First-principles data

## RuPdGa₂, film with its surfaces parallel to the (110) planes, thickness ~9 Å, In replacing the outermost Ga atoms
HSE06 results
calculated band gap: 0.00 eV

## TaMo₆ [R3̄], (112̄0)-oriented surface, 5.9 Å thin film
HSE06 results
calculated band gap: 0.00 eV

## La₂RuIr₃ [P6₃/mmc]
optPBE-vdW results
calculated band gap: 0.00 eV

## FePt₄ [I4/m], (110)-oriented surface, 13.0 Å thin film
HSE06 results
calculated band gap: 0.00 eV

## CoAsS [Pmn21], (010) surface, 13.6 Å film
HSE06 results
calculated band gap: 0.00 eV
measured: bulk CoAsS (cobaltite, Pca21): band gap = 0.5 eV

## Ag2CuAl2 [R3m]
HSE06 results
calculated band gap: 0.00 eV

## InAl₂P₂As [P6₃mc], (101̄0)-oriented surface, 3.5 Å thin film
r²SCAN results
calculated band gap: 2.24 eV

## MgScNi [P-62m]
r2SCAN+rVV10 results
calculated band gap: 0.00 eV

## Fe₄Co₃Pd [I4/mmm], (100)-oriented surface, 7.7 Å thin film
HSE06 results
calculated band gap: 0.00 eV

## Mg4Cu2Zn [R-3m], (0001) surface, 21.1 Å film
HSEsol results
calculated band gap: 0.00 eV

## CaGa₂Sn [Pnma]
HISS results
calculated band gap: 0.00 eV

## Sc2InGa2N5 [C2/m], (100) surface, 10.4 Å film
HSE06 results
calculated band gap: 1.32 eV

## V3Ru4Ni [I4/mmm], (100) surface, 10.5 Å film
HSE06 results
calculated band gap: 0.00 eV

## K₅AuCl₄ [C2/m], (010)-oriented surface, 8.9 Å thin film
HSE12s+SOC results
calculated band gap: 3.59 eV

## La₆In₂Al [P6̄2m]
HSE12s results
calculated band gap: 0.00 eV

## Pb₃SnS₃Se [R3m]
r2SCAN+SOC results
remark: doubtful: the gap is so narrow that the bands may be crossed or inverted
calculated band gap: 0.02 eV

## Tl₂CrF₆ [P3̄m1], (101̄1)-oriented surface, 10.4 Å thin film
r²SCAN results
remark: doubtful: the cells may differ in a second way, such as a distortion that only some of them made, so their differences needn't come from the stated change
calculated band gap: 0.39 eV

## BeZn₃Se₄ [R3m], (112̄0)-oriented surface, 9.7 Å thin film
HISS results
calculated band gap: 3.52 eV

## LaScHfPt₂ [F222]
HSE06 results
calculated band gap: 0.00 eV

## ordered PdIn₀.₅Ga₀.₅ [P6₃/mmc]
WC results
calculated band gap: 0.00 eV

## PbGe₃Se₄ [Pm]
r2SCAN+rVV10 results
calculated band gap: 0.33 eV

## W₅As₄, film with its surfaces parallel to the (110) planes, thickness ~14 Å, Bi replacing the outermost As atoms
r²SCAN results
calculated band gap: 0.00 eV

## Ag5Au3Sn [Imm2]
HSE06 results
calculated band gap: 0.00 eV

## BeZnSn2As4 [I-4], (100) surface, 11.4 Å film
HISS+SOC results
calculated band gap: 1.53 eV